Calculated properties

amorphous SiO2 with 4.1 F per nm², etch step (*O)2SiF2 + Cl(g) → (*O)SiClF2 + *O• (Cl• breaking the Si-O back bond, from the Si side; once the site has reacted with 1 HF), at a site where one Si atom starts bonded to F at 1.56, F at 1.57, O at 1.60, O at 1.60 Å, 1.45 nm² cell | transition-state theory on ωB97M-V//r²SCAN+rVV10 (remark: r2SCAN+rVV10 missed its lab check on barriers; one patch of a glass that a learned potential made; one site of one small amorphous model; semilocal DFT tends to lower or remove radicals' barriers; the surface is metastable, as it has a lower form) | log10 of the rate constant of crossing the barrier in s⁻¹ (from the adsorbed state, 25 °C) -13.8 | log10 of the rate constant of crossing the barrier in s⁻¹ (from the adsorbed state, 250 °C) -2.9 | log10 of the rate constant of crossing the barrier in s⁻¹ (from the adsorbed state, 600 °C) 3.0